Calculated properties

When gaseous HfCl2I (name: dichloroiodohafnium) is calculated with binary-encounter-Bethe (BEB) theory on G0W0 levels//ωB97X-D3(BJ) (remark: not checked against measurements), the total electron impact ionisation cross-section at 8 eV is 0.0148 Å², the total electron impact ionisation cross-section at 10 eV is 0.279 Å², the total electron impact ionisation cross-section at 12 eV is 1.12 Å², the total electron impact ionisation cross-section at 15 eV is 3.93 Å², the total electron impact ionisation cross-section at 20 eV is 8.23 Å² and the total electron impact ionisation cross-section at 30 eV is 13.2 Å².